Simulation summary

Crystal	Space group	Case	Theory	Remark	Result	expt.
D019 Fe₃Ge	P6₃/mmc, No. 194	spins up-down-up-down	r²SCAN	-	magnetic moment 0.00 μB per atom	Fe3Ge (hexagonal D0_19 (ε), P63/mmc): saturation moment per atom = 1.65 μB (0 K)
FeCrV₂	Fm3̄m, No. 225	-	MACE-MPA-0 (machine-learned potential)	-	shear modulus (Hill average) 100.6 GPa; Young's modulus (Hill average) 264.6 GPa; elastic constant C11 392.1 GPa; elastic constant C12 162.2 GPa; elastic constant C44 91.97 GPa; Poisson's ratio (Hill average) 0.315	-
copper molybdate (CuMoO₄)	Cmcm, No. 63	+2.4% uniaxial strain along [100]	HSE03	-	largest spin moment on one atom 0.769 μB	-
AuC₆F₅	Cmcm, No. 63	-	rSCAN	-	calculated band gap 2.03 eV	-
Bi₂SrS₄	Cmcm, No. 63	-	MS-B86bl	-	median energy of the optical transitions 3.556 eV	-
Nb₃TiS₄Se₄	P3m1, No. 156	at 6 GPa	r2SCAN+D3(BJ)-ATM	-	volume 19.0 Å³ per atom	-
V₂WTaSe₈	Imm2, No. 44	spins ferromagnetic	r²SCAN	-	magnetic moment 0.17 μB per atom	-
PtMoSe₂Te₂	P3̄m1, No. 164	on the lattice of HfPtSe2Te2	rev-vdW-DF2	doubtful: the average over energy may be far from the value at the Fermi level itself, and can even change the other way	density of states within about 0.2 eV of the Fermi level 0.566 states/eV per atom	-
Mo4NiGaC2	P-6m2	-	WC	-	density of states within about 0.2 eV of the Fermi level 0.822 states/eV per atom	-
A15 CoV₃	-	+1% biaxial strain in the (110) plane	r²SCAN	-	density 7.068 g/cm³; mean distance to the nearest neighbour 2.378 Å; shortest distance from V to its first shell of neighbours 2.309 Å; longest distance from V to its first shell of neighbours 2.858 Å; strain normal to the (110) plane -0.799 %	-
Sc₅GeS₄	I4/m, No. 87	-	SevenNet-l3i5 (machine-learned potential)	-	formation energy -1.73 eV per atom	-
SrVF6	R-3m	spins alternating (10-11) planes	optB88-vdW	-	magnetic moment 0.00 μB per atom	-
orthorhombic CaZrO3	Pnma	+1.6% uniaxial strain along [010], other dimensions held	CAM-B3LYP	-	calculated band gap 8.86 eV	-
RuHf₁₁	Immm, No. 71	-	PET-OMAD-S (machine-learned potential)	-	shear modulus (Hill average) 30.27 GPa; Young's modulus (Hill average) 82.63 GPa; Poisson's ratio (Hill average) 0.365; longitudinal speed of sound in a polycrystal 3.213 km/s; transverse speed of sound in a polycrystal 1.482 km/s; elastic Debye temperature 181.0 K	-
cubic double perovskite strontium aluminum niobate	-	-1.5% biaxial strain in the (001) plane	M06-2X	-	calculated band gap 7.94 eV	-
ZrTaSi3C5	Cm	-	SevenNet-l3i5 (machine-learned potential)	-	volume 12.3 Å³ per atom	-